formula	symmetry	case	functional	result
Zr3Ni3Sb4	I-43d	(110) surface	the study of adsorption in HSE06+D4 (starting from r²SCAN's structures)	energy change on carbon adsorption using the HSE06 hybrid functional with Grimme's D4 dispersion 2.14 eV
Co2Ni5Ga4Sb4	R-3m	(01-111) surface	the study of adsorption in HSE06+D4 (starting from r²SCAN+rVV10's structures)	energy change on carbon adsorption using the HSE06 hybrid functional with Grimme's D4 dispersion 2.56 eV
RuIrZn6	P-3m1	(0001) surface	the study of adsorption in HSE06+D4 (starting from r²SCAN's structures)	energy change on carbon adsorption using the HSE06 hybrid functional with Grimme's D4 dispersion 3.93 eV; ΔE_ads(CH3) at the HSE06-D4 level 0.67 eV; E_ads(C) − E_ads(CH3) (HSE06+D4) 3.26 eV